DFT results

Formula; Case; Method; Remark; Result
Hf(OEt)4 adsorbed on bare Ru(0001); molecular adsorption, coverage 0.63 nm⁻²; r2SCAN+rVV10; -; "Q_Bader(adsorbate), net -0.16 e; adsorbate-induced work function change -1.17 eV"
SiH2OH_ads on molybdenum (110); -; rev-vdW-DF2; some starts fell apart, so it may be short-lived; "adsorbate net charge from Bader charge analysis -0.49 e; Δφ on adsorption at 1.12 nm² per adsorbate -0.09 eV; top harmonic vibrational frequency of the adsorbed species 3721 cm⁻¹"